Formula & Symmetry & Method & Incompressibility [GPa] \\
\hline
Hf₅Ru₄Ni & P4/mmm & PBEsol & 200 \\
GeSi₃C₃Sn & Amm2 & PBEsol & 142 \\
CsNiC₂N₂Br & I4/mmm & r²SCAN & 35 \\
CaY₂Au₂AgIn₃ & Imm2 & PBEsol & 79 \\
Mo₂SSe₂Te & P-6m2 & MACE-MPA-0+D3(BJ) (machine-learned potential) & 54 \\
Pu2TaRh9 & P-3m1 & PET-OMat-S (machine-learned potential) & 231 \\
Au₇Ag₅ & C2/m & EAM (force field) & 143 \\
CsTiSe₂ & C2/c & HSE06 & 13 \\